Computed values

At the r2SCAN+rVV10 level, the etch step (*Si)2(*SiCl)SiCl + HF(g) → (*Si)2(*SiCl)SiF + HCl(g) (HF replacing Cl) on (100) silicon with a 2×1 dimer reconstruction and every dimer atom singly Cl-terminated (cell area 1.18 nm²) (remark: its k-points omit Γ, so the gap may be too wide) shows an E_LUMO − E_vac of the slab (after the step, any gaseous product desorbed) of -4.77 eV.